Calculated properties

## MnAu₃Ga (P2₁/m, #11), FM spin arrangement
PBEsol results
V/N: 16.0 Å³ per atom

## Rb₂LaYO₄ (P2/m, #10)
SevenNet-0+D3(BJ) (machine-learned potential) results
lowest zone-center optical phonon frequency (negative if imaginary): 65.77 cm^-1

## Kr (Fm-3m), +3% biaxial strain in the (111) plane
MACE-MPA-0+D3(BJ) (machine-learned potential) results
V/N: 48.1 Å³ per atom

## Ca₂SrUO₆ (R3̄, #148)
r2SCAN results
mass density: 5.280 g/cc
mean NN distance: 2.174 Å
length of lattice vector a: 6.022 Å
c-axis lattice parameter: 15.07 Å
mean distance d_avg of the 3 nearest atoms from the Ca site: 2.298 Å

## LaOs₂Zn₂C (P4/mmm, #123)
PET-OMat-S (machine-learned potential) results
VRH shear modulus G: 90.53 GPa
VRH Young's modulus: 228.2 GPa
elastic constant C11: 361.6 GPa
elastic constant C12: 103.8 GPa
elastic constant C13: 78.95 GPa
elastic constant C33: 225.4 GPa

## Ag₈In (I4/mmm, #139)
BLYP results
remark: doubtful
mean density of states in a window of roughly ±0.2 eV centred on E_F: 0.296 states/eV per atom

## FePd₄Ni₄ (I4/mmm, #139), +3% equibiaxial strain in (110), other strain components zero
BEEF-vdW results
mean density of states in a window of roughly ±0.2 eV centred on E_F: 1.105 states/eV per atom
degree of spin polarisation around E_F: -73.50 %
largest atomic spin magnetic moment: 3.206 μ_B

## MgScPt₂Ga₂ (P3̄m1, #164)
r2SCAN results
mean density of states in a window of roughly ±0.2 eV centred on E_F: 0.405 states/eV per atom

## ScRh₄Ga₃ (Pmmm, #47)
WC results
remark: doubtful: it includes the strain energy of another functional's geometry
enthalpy of formation: -0.81 eV per atom

## ErAgTe₂ (P4̄2₁m, #113)
PBEsol results
remark: doubtful: the run may have ended in a false, metastable or unconverged electronic or spin state
net spin moment: 0.69 Bohr magnetons per atom

## Sc₃Ni₄Zn₂ (C2/m, #12)
HSE06 results
V/N: 14.9 Å³ per atom

## β-tetrathiafulvalene (C₆H₄S₄), 2 GPa
PET-OMat-S+D3(BJ) (machine-learned potential) results
lowest zone-center optical phonon frequency (negative if imaginary): 13.33 cm^-1

## Co₈BC₃ (C2/m, #12), spin-restricted
r2SCAN results
V/N: 9.0 Å³ per atom

## MgGa2S2Se2 (P1)
LC-ωPBE results
K_0: 44 GPa

## HfCuF₆ (R3̄, #148)
SevenNet-0 (machine-learned potential) results
V/N: 15.2 Å³ per atom

## Ti₂FeIrCo₂Al₂ (P4̄m2, #115)
r2SCAN results
remark: doubtful
K_0: 177 GPa

## LiIrGe2O6 (R3)
HSE06 results
calculated electronic band gap: 1.95 eV

## NiRuAl₃ (Cmmm, #65)
r2SCAN results
V/N: 13.1 Å³ per atom

## MgHgPb₂As₄ (I4̄, #82)
MACE-MPA-0 (machine-learned potential) results
V/N: 30.4 Å³ per atom

## Mn2CoPd9 (P4/mmm)
r2SCAN results
mean density of states in a window of roughly ±0.4 eV centred on E_F: 0.744 states/eV per atom
degree of spin polarisation around E_F: -27.28 %
largest atomic spin magnetic moment: 4.080 μ_B

## In₃AlN₂As₂ (Pmm2, #25)
r2SCAN results
length of lattice vector a: 3.709 Å
cell parameter along the b axis: 7.816 Å
c-axis lattice parameter: 5.443 Å
mass density: 5.781 g/cc
mean NN distance: 2.218 Å

## XeBr₄ (I4/m, #87), 4 GPa
r2SCAN+D3(BJ) results
VRH shear modulus G: 10.27 GPa
VRH Young's modulus: 26.77 GPa
elastic constant C11: 52.08 GPa
elastic constant C12: 8.67 GPa
elastic constant C13: 7.21 GPa

## MoMg₆ (Fm3̄m, #225)
EAM (force field) results
longitudinal sound speed in the polycrystalline material: 5.921 km s⁻¹
transverse elastic wave velocity in the polycrystal: 3.165 km s⁻¹
θ_D^el: 365.4 K

## Mn₃Al (P4/mmm, #123)
PBEsol results
V/N: 11.0 Å³ per atom

## InAl3Sb2As2 (R3m), -2.25% biaxial strain in the (0001) plane
mBEEF results
ΔE vs. the undeformed cell: 11.78 meV per atom
half-trace of the in-plane stress tensor (compression negative): -3.097 GPa

## GdSH (P-6m2)
MACE-MPA-0 (machine-learned potential) results
lowest zone-center optical phonon frequency (negative if imaginary): 201.9 cm^-1

## TaSe2 (R-3m), -1.6% biaxial strain in the (0001) plane
r2SCAN+D3(BJ) results
length of lattice vector a: 3.426 Å
c-axis lattice parameter: 19.35 Å
mass density: 8.584 g/cc
mean NN distance: 2.583 Å
minimum first-shell distance around Se: 2.583 Å
d_max from Se to its first coordination shell: 2.583 Å
lab value: unstrained TaSe2 (3R, R-3m): a = 3.428, c = 19.1 Å (phase reported at Ta excess x 0.03-0.25); unstrained TaSe2 (CdCl2 type, R-3m): density 8.593 g/cm³ (powder, X-ray density)

## SmCsSe2 (R-3m)
PBEsol results
longitudinal sound speed in the polycrystalline material: 3.103 km s⁻¹
transverse elastic wave velocity in the polycrystal: 1.673 km s⁻¹
θ_D^el: 173.4 K

## ReZrSe₄ (Cmmm, #65)
LDA results
mean density of states in a window of roughly ±0.2 eV centred on E_F: 0.859 states/eV per atom
degree of spin polarisation around E_F: -19.16 %
largest atomic spin magnetic moment: 0.675 μ_B

## Lu₂IrCo (P4/mmm, #123)
vdW-DF-cx results
mean density of states in a window of roughly ±0.2 eV centred on E_F: 0.432 states/eV per atom
average Fermi velocity: 4.532 10⁵ m/s
degree of spin polarisation around E_F: 25.74 %
largest atomic spin magnetic moment: 0.528 μ_B

## cubic perovskite TlNiF3 (Pm-3m)
sX-LDA results
remark: not the ground state
calculated electronic band gap: 4.58 eV

## MoCoNi₂Si₅ (Imm2, #44)
PET-OMat-S (machine-learned potential) results
lowest zone-center optical phonon frequency (negative if imaginary): 102.1 cm^-1